DFT results

| compound | symmetry | system | theory | remark | result |
|---|---|---|---|---|---|
| Rh₄Si₅ | P2₁/m | dilute solid solution of antimony | r2SCAN | it replaces Si; with a chemical potential of -0.1 eV for the replaced atom | heat of solution from its element 0.95 eV |
| monoclinic gallium(III) oxide | - | S dopant on an O site adjacent to a F dopant on an O site (SO–FO) | r2SCAN | - | lowest energy found relative to the nearest pair (charge +1, 3.92 Å apart) 0.15 eV |
| zinc-blende gallium(III) arsenide | - | Ga-on-As antisite adjacent to a C dopant on an As site (GaAs–CAs) | HSE06 | - | transition level above valence band (+1/0) 0.15 eV; transition level below conduction band (+1/0) 1.20 eV; transition level above valence band (0/-1) 0.33 eV; transition level below conduction band (0/-1) 1.02 eV; transition level above valence band (-1/-2) 0.79 eV; transition level below conduction band (-1/-2) 0.56 eV |
| Mg2InPN4 | Pmn21 | N on In's site | r2SCAN with HSE06 band edges | - | emission width at 300 K (hole capture at charge -1) 0.69 eV |
| alpha-Al2O3 | R-3c | Ge on Al's site next to Ge on Al's site | HSE06 | some electrons of Ge_Al–Ge_Al(-4) may be the host's own; shallow levels aren't counted | lowest stable charge -4 e |
| ε-FeSi | P213 | dilute P solute | r2SCAN | it replaces Si; with a chemical potential of -0.4 eV for the replaced atom | heat of solution from its element -0.31 eV |
| BaGeSiS₄(001) slab | P2₁/m | terminated by 2 S, with BaGeSi beneath, from the bulk band edges | HSE06 | - | ionization energy 6.0 eV |
| ordered CdSe₀.₇₅S₀.₂₅ | Pmn2₁ | missing S atom (VS) | HSE06 | further charges may be stable | transition level above valence band (+2/0) 1.07 eV; transition level below conduction band (+2/0) 0.65 eV |